Computed values

formula & symmetry & method & average DOS within approximately ±0.2 eV of the Fermi level [states/eV per atom] \\
\hline
Ag$_2$Cd intermetallic & I4/mmm, #139 & PBE+D4 & 0.271 \\